First-principles data

compound  space group  system  method  remark  result
Al3Y  #194  Y vacancy  r2SCAN + defect scattering theory  not checked against measurements  orientationally averaged specific residual resistivity (dilute limit) 31.5 μΩ cm per at.%; dρ_0,a/dc (c → 0) 40.0 μΩ cm per at.%; specific residual resistivity along the c axis (dilute limit) 14.4 μΩ cm per at.%
amorphous In-Ga-Zn oxide (In:Ga:Zn = 1:1:4)  -  Zn atom (bonded to 4 O at 1.94 to 2.13 Å), defect-free, quenched sample 1  HSE06 on r2SCAN geometries  such values missed their lab check; a learned potential made the glass  QCC C_Q for Zn-67 18.2 MHz
aqueous etch step in which F⁻ breaks the Ge-O bond of GeH3-OH  -  explicit solvation by 3 further H2O, 1 mol dm⁻³ etchant, by an associative mechanism  B3LYP-D4/C-PCM  this method missed its lab check; rough, as its top isn't a saddle  Gibbs energy change at 25 °C on going from the structure at the foot of the ωB97M-V barrier to the one at its top 83.6 kJ mol⁻¹
elementary step N2H4* + * → NH2NH* + H* on Mo(321)  -  -  optB88-vdW//rev-vdW-DF2  the same calculation in rev-vdW-DF2 missed its lab check  intrinsic activation energy of the surface step, from the adsorbed reactant 0.66 eV; saddle-point energy with respect to the gaseous reactant -1.20 eV